Computed values

Compound; Symmetry; System; Method; Result
trigonal hafnium niobium chromium nitride HfNbCrN3; P3m1; +2% uniaxial strain along [0001], other dimensions held; AM05; total magnetic moment per atom 0.38 μB/atom
hexagonal bismuth tellurochloride (BiTeCl); P6_3mc; +1.5% uniaxial strain along [0001], other dimensions held; r2SCAN+SOC; direction-averaged hole mass mh (harmonic mean) 0.484 mₑ